{"compound": "(110) rock-salt TiC surface", "space_group": "Fm-3m, #225", "system": "film 19.9 angstroms in thickness", "method": "DFT-PBE", "workfunction [eV]": 3.9, "lab value": "work function = 3.7 eV ((110) face)"}
{"compound": "FeNiB2", "space_group": "Pmn21", "system": "(010) surface, 5.1 Å film", "method": "DFT-r2SCAN", "workfunction [eV]": 4.5}
{"compound": "(11-20) β-WSi2 surface", "system": "film 3.1 angstroms in thickness", "method": "DFT (LDA)", "remark": "doubtful", "workfunction [eV]": 4.8, "lab value": "WSi2 (I4/mmm): work function = 4.7 eV (300 K)"}
{"compound": "TaS2", "system": "neutral vacancy on the sulfur sublattice in a sheet, in-plane strain εxx = εyy = +4%, 36 atoms per cell", "method": "DFT-PBEsol", "workfunction [eV]": 5.8}
{"compound": "(111) CaF2-type NiSi2 surface", "system": "film 15.6 angstroms in thickness", "method": "DFT-PBEsol", "workfunction [eV]": 4.6, "lab value": "NiSi2 (Fm-3m): work function = 5.03 eV"}
{"compound": "Zr2AlN3", "space_group": "I4/mmm", "system": "(001) surface, 6.7 Å film", "method": "DFT-r2SCAN", "workfunction [eV]": 2.8}
{"compound": "4H-Ag", "space_group": "P63/mmc", "system": "(0001) surface, 11.7 Å film", "method": "revPBE", "workfunction [eV]": 4.2, "lab value": "Ag (Fm-3m): work function = 4.26 eV (pure bulk)"}
{"compound": "(11-20) CoPdNi surface", "space_group": "P3m1, #156", "system": "film 6.6 angstroms in thickness", "method": "DFT-r2SCAN", "workfunction [eV]": 4.4}
{"compound": "(110) FeCu surface", "space_group": "P4/mmm, #123", "system": "film 5.2 angstroms in thickness", "method": "DFT-PBEsol", "workfunction [eV]": 4.6}
{"compound": "SnSTe", "system": "nanosheet", "method": "DFT-PBEsol", "remark": "doubtful", "workfunction [eV]": 5.5}
{"compound": "(110) Sc2PtZn surface", "space_group": "Fm-3m, #225", "system": "film 9.3 angstroms in thickness", "method": "DFT-PBE", "workfunction [eV]": 3.7}
{"compound": "(110) MoGeSi surface", "space_group": "I4mm, #107", "system": "film 11.6 angstroms in thickness", "method": "DFT (LDA)", "workfunction [eV]": 4.5}